Calculated properties

With r2SCAN+SOC, we obtain for the (100) face of NbZnGa in P4/nmm, No. 129 (film thickness 7.3 Å) a surface energy per unit area of 2.04 J/m^2.
Calculations on the (010) face of Li3OsO4 in C2/m, No. 12 (film thickness 7.2 Å) with DFT-LDA (remark: not the ground state) yield a work function φ of 4.79 eV.
Calculations on an isolated sheet of Hf2TiS5Se with v2-sregTM yield an ionization energy of 6.22 eV.
With PBEsol+D3(BJ), we obtain for the point defect Sb_P in ADP (H6PNO4) in I-42d, No. 122 (substituted fraction x = 1/4) (remark: doubtful: it includes the strain energy of another functional's geometry) a substitution energy of 5.08 eV.
Calculations on the point defect Se_As (site 2 of 4) in In2AlAs2Sb in Cm, No. 8 (12.5% Se-doped) with DFT (r2SCAN) yield a lattice constant a of 22.48 Å, a lattice parameter b of 4.364 Å, a lattice parameter c of 7.554 Å, an average distance from the impurity site to the 4 nearest atoms of 2.734 Å and a relative change in mean atomic volume of 1.598 %.
Calculations on AuGaTe3 in P-1, No. 2 with PET-OMat-S+D3(BJ) (machine-learned potential) yield a min. optical phonon freq. at Γ (imag. as negative) of 40.08 1/cm.
With DFT (r2SCAN), we obtain for the (11-20) face of Hf4AuC2P in P-6m2, No. 187 (film thickness 5.0 Å) an electronic density of states near the Fermi level (within about 0.2 eV) of 0.576 states/eV per atom.
Calculations on the (110) surface of MgScZr2 in Pmm2 (7.7 Å film) with DFT-LDA yield a calculated bandgap of 0.00 eV.